Calculated properties

Y4InN3 (P63/mmc); r2SCAN; reflectance (450 nm): 24 %; reflectance (550 nm): 32 %; reflectance (633 nm): 38 %; reflectance (650 nm): 39 %
Sc6Zn2Ga (Immm); r2SCAN; reflectance (450 nm): 49 %; reflectance (550 nm): 54 %; reflectance (633 nm): 57 %; reflectance (650 nm): 58 %
Zn7Ga3 (C2/m); r2SCAN; reflectance (450 nm): 80 %; reflectance (550 nm): 78 %; reflectance (633 nm): 76 %; reflectance (650 nm): 75 %
CoGa4Al (I4/mcm); r2SCAN; reflectance (450 nm): 60 %; reflectance (550 nm): 62 %; reflectance (633 nm): 62 %; reflectance (650 nm): 62 %
BaNi2As4 (I4/mmm); r2SCAN; reflectance (450 nm): 36 %; reflectance (550 nm): 43 %; reflectance (633 nm): 54 %; reflectance (650 nm): 56 %
SrCa14Mg (P4/mmm); r2SCAN; reflectance (450 nm): 69 %; reflectance (550 nm): 79 %; reflectance (633 nm): 80 %; reflectance (650 nm): 80 %
TaNbMo2 (P4/mmm); r2SCAN; reflectance (450 nm): 53 %; reflectance (550 nm): 52 %; reflectance (633 nm): 56 %; reflectance (650 nm): 58 %
Y2Pt4AgAl3 (P-4m2); r2SCAN; reflectance (450 nm): 39 %; reflectance (550 nm): 56 %; reflectance (633 nm): 61 %; reflectance (650 nm): 62 %
Mg2Ag3Ga2 (C2/m); r2SCAN; reflectance (450 nm): 66 %; reflectance (550 nm): 62 %; reflectance (633 nm): 60 %; reflectance (650 nm): 60 %
SrGa4Sn4 (P42/nmc); r2SCAN; reflectance (450 nm): 76 %; reflectance (550 nm): 76 %; reflectance (633 nm): 77 %; reflectance (650 nm): 77 %
Ti2NbAl5 (I4/mmm); r2SCAN; reflectance (450 nm): 50 %; reflectance (550 nm): 53 %; reflectance (633 nm): 56 %; reflectance (650 nm): 55 %
UNpNiOs (F-43m); r2SCAN; reflectance (450 nm): 60 %; reflectance (550 nm): 64 %; reflectance (633 nm): 66 %; reflectance (650 nm): 65 %
ScNbNi4Al2 (P4/mmm); r2SCAN; reflectance (450 nm): 46 %; reflectance (550 nm): 47 %; reflectance (633 nm): 43 %; reflectance (650 nm): 43 %
Ag4Zn3Al (P4/mmm); r2SCAN; reflectance (450 nm): 67 %; reflectance (550 nm): 67 %; reflectance (633 nm): 68 %; reflectance (650 nm): 68 %
Y8As3NSe4 (R-3m); r2SCAN; reflectance (450 nm): 25 %; reflectance (550 nm): 18 %; reflectance (633 nm): 12 %; reflectance (650 nm): 13 %
ZnSnAs2 (R3m); r2SCAN+rVV10; reflectance (450 nm): 36 %; reflectance (550 nm): 37 %; reflectance (633 nm): 37 %; reflectance (650 nm): 37 %